First-principles data

| formula | case | method | remark | enthalpy of mixing from the two-dimensional end members SnSSe and GeSSe of the same structure type [meV atom⁻¹] |
|---|---|---|---|---|
| SnGe3S4Se4 | sheet | DFT (PBE) | doubtful: the cell and its end members may not have kept one structure | 15.41 |